First-principles data

Calculations on SrSn₂Se₃ (space group Pmc2₁, orthorhombic) with r²SCAN+rVV10 yield a hole mass (along b) of 0.25 m_e, a hole mass (along c) of 0.30 m_e and a hole mass (along a) of 1.2 m_e.